Calculated properties

1. SiBr2Cl adsorbed on Si/Ti-terminated C54-TiSi2(131) (axes a < b < c): optB88-vdW//rev-vdW-DF2 (remark: the same calculation in rev-vdW-DF2 missed its lab check) energy of formation from HCl(g), SiH4(g), HBr(g) and H2(g) -4.77 eV
2. interstitial Cl in amorphous InGaZnO4 of low density (5.53 g/cm³), at a site where it rests at charge -1 as a chloride ion, with Cl bonded to Ga at 2.45 Å, In at 2.65 Å, In at 2.98 Å, Fermi level at the conduction band minimum, against ½Cl2: DD-PBE0 (remark: a learned potential made the glass; not checked against measurements; one site in one model) formation energy of the defect in the -1 charge state -1.81 eV
3. F occupying the oxygen site in amorphous 2:1:1 In-Ga-Zn oxide, site: O, original coordination: 2 Zn (1.99, 2.02 Å) + 2 In (2.15, 2.17 Å), Fermi level: CBM, reference states: ½F2 and ½O2: HISS (remark: a learned potential made the glass; not checked against measurements; one site in one model) formation energy of the defect in the +1 charge state -0.42 eV
4. IrO(chd) adsorbed on Ir(211), chd: 1,3-cyclohexadiene: RPBE//rev-vdW-DF2 (remark: the same calculation in rev-vdW-DF2 missed its lab check) formation energy taking Ir(s), CH4(g), H2O(g) and H2(g) as the reference states 7.03 eV
5. C2H5 on Al-terminated RuAl(100): rev-vdW-DF2 (remark: this method missed its lab check) E_form using CH4 gas and H2 gas as references 0.75 eV
6. ring-C6 adsorbed on Ru/Si-terminated CsCl-type RuSi(110), ring-C6: a ring of bare carbon atoms: rev-vdW-DF2 (remark: this method missed its lab check; the surface itself rearranges) E_form using CH4 gas and H2 gas as references 11.62 eV
7. CHNH adsorbate on Ru(0001): rev-vdW-DF2 (remark: this method missed its lab check) E_form (ref. CH4(g), NH3(g), H2(g)) 0.60 eV
8. SiH2OCH3 on Si-terminated TaSi2(10-12): rev-vdW-DF2 (remark: this method missed its lab check; the surface itself rearranges) energy of formation from CH4(g), H2O(g), SiH4(g) and H2(g) -0.88 eV
9. W(CH3C(CH2)(CH3)N)((CH3)3CN)(N(CH3)2)2 adsorbed on Si-terminated tetragonal WSi2(112): rev-vdW-DF2 (remark: this method missed its lab check) formation energy taking W(s), CH4(g), NH3(g) and H2(g) as the reference states 6.99 eV
10. cyclo-C(CC)CHCH(O)CHCHCH_ads at the Mo(111) surface: optB88-vdW//rev-vdW-DF2 (remark: the same calculation in rev-vdW-DF2 missed its lab check) E_form (ref. CH4(g), H2O(g), H2(g)) 6.61 eV
11. an N vacancy near the interface of SiO2 on GaN(1-100), 1.8 Å into the GaN from interface 2, at a site bonded to 4 Ga, Fermi level at the VBM of GaN, against N2 molecules: HISS (remark: one site in one model; not converged with the cell's size; not checked against measurements) formation energy, charge state -2 12.89 eV
12. N occupying the oxygen site in amorphous 1:2:1 In-Ga-Zn oxide, O site originally coordinated by Ga (1.84 Å), Zn (1.92 Å) and In (2.10 Å), E_F at the CBM, referenced to ½N2 and ½O2: HISS (remark: a learned potential made the glass; not checked against measurements, and a related check on crystals missed; a single hole may be bound too weakly; one site in one model) formation energy of the defect in the 0 charge state 4.50 eV
13. N occupying the oxygen site in amorphous 1:4:1 In-Ga-Zn oxide, site: O, original neighbors: Zn 1.96 Å, Zn 1.98 Å, Ga 2.02 Å, In 2.17 Å, Fermi level: CBM, reference states: ½N2 and ½O2: HISS (remark: a learned potential made the glass; not checked against measurements, and a related check on crystals missed; one site in one model; includes a lasting rearrangement of the glass) formation energy of the defect in the +1 charge state 6.20 eV
14. SiHBr bound to the silicon-terminated (10-11) face of hexagonal-phase MoSi2: optB88-vdW//rev-vdW-DF2 (remark: the same calculation in rev-vdW-DF2 missed its lab check) E_form (ref. SiH4(g), HBr(g), H2(g)) -1.73 eV
15. a-In-Zn-O (In:Zn = 1:5) containing an Cl_i defect, at a site where it is a chloride anion at net charge -1, Cl bound to neighboring Zn at 2.29 Å and In at 2.73 Å, electron chemical potential at the CBM, μ_Cl = ½μ(Cl2): DFT-r2SCAN (remark: a learned potential made the glass; not checked against measurements; one site in one model; includes a lasting rearrangement of the glass) formation energy of the defect in the -1 charge state -1.39 eV
16. O2 as a molecular interstitial in an amorphous oxide with cation composition In:Zn = 1:3, cavity-adjacent site, triplet η¹-O2 when q = 0, terminal O not metal-coordinated, bound O at r(Zn–O) = 2.30 Å, E_C − E_F = 0, relative to O2(g): DD-PBE0 (remark: a learned potential made the glass; not checked against measurements, and a related check on crystals missed; without dispersion; one site in one model) formation energy of the defect in the 0 charge state 1.53 eV, formation energy of the defect in the -1 charge state 0.64 eV, formation energy of the defect in the -2 charge state 0.01 eV
17. CH3CH(CH3)NC(CH3)NC(CH2)CH2 adsorbed on Cu(111): r²SCAN+rVV10//rev-vdW-DF2 (remark: the same calculation in rev-vdW-DF2 missed its lab check) E_form (ref. CH4(g), NH3(g), H2(g)) 7.94 eV
18. oxygen vacancy near the GeO2/Ge(001) interface, depth 4.9 Å from interface 2 into amorphous GeO2, site bonded to 2 Ge, E_F at VBM(Ge), relative to gas-phase O2 molecules: DFT-HSE06 (remark: one site in one model; not converged with the cell's size; not checked against measurements) formation energy, charge state +2 3.44 eV, formation energy, charge state +1 3.41 eV
19. nitrogen vacancy near the Si3N4/Si(111) interface, depth 5.1 Å from interface 2 into amorphous Si3N4, site bonded to 3 Si, E_F at VBM(Si), relative to gas-phase N2 molecules: HISS (remark: one site in one model; not converged with the cell's size; not checked against measurements) formation energy, charge state +1 1.61 eV, formation energy, charge state 0 3.74 eV, formation energy, charge state -1 4.42 eV
20. W(C2H4)Br adsorbate on W(110): optB88-vdW//rev-vdW-DF2 (remark: the same calculation in rev-vdW-DF2 missed its lab check) formation energy taking W(s), HBr(g), CH4(g) and H2(g) as the reference states -0.62 eV
21. CH3CH adsorbate on Pt(111): optB88-vdW//rev-vdW-DF2 (remark: the same calculation in rev-vdW-DF2 missed its lab check) E_form using CH4 gas and H2 gas as references 1.16 eV
22. SiBrCH3 adsorbed on the Si-terminated HfSi(210) surface (b < c < a): RPBE//rev-vdW-DF2 (remark: the same calculation in rev-vdW-DF2 missed its lab check; some starts fell apart, so it may be short-lived) energy of formation from CH4(g), SiH4(g), HBr(g) and H2(g) -0.82 eV
23. interstitial H near the interface of SiO2 on Si(001) under 1.5% biaxial tension, 5.5 Å into the amorphous SiO2 from interface 1, bonded to 1 O at charge +1, bonded to 1 Si at charge -1, Fermi level at the VBM of Si, against H2 molecules: DFT-r2SCAN (remark: one site in one model; not checked against measurements) formation energy, charge state +1 1.25 eV, formation energy, charge state 0 2.37 eV, formation energy, charge state -1 2.21 eV
24. interstitial O in non-crystalline Ga2O3, site whose q = 0 relaxed structure is a peroxide, Ga–O distances 1.95 and 2.10 Å to one O and 1.93 and 2.01 Å to its partner, n-type limit with E_F at the CBM, ½O2 reservoir: DFT-HSE06 (remark: a learned potential made the glass; not checked against measurements, and a related check on crystals missed; one site in one model) formation energy of the defect in the 0 charge state 0.90 eV, formation energy of the defect in the -2 charge state -2.31 eV